Task: estimate the r2SCAN+rVV10 result for the reaction SiH2Br2(g) → SiH2Br* + Br* (dissociative adsorption) at the two atoms of one dimer (bare Si and bare Si) on Cl-terminated Si(001)-2×1 (except at the reaction site) (in-plane supercell area of 2.36 nm²).
Answer: Si-Si distance at the transition state (a bond that the reaction forms) 2.88 Å, TS bond length of the new Br-Si bond 2.41 Å and TS bond length of the scissile Si-Br bond 2.41 Å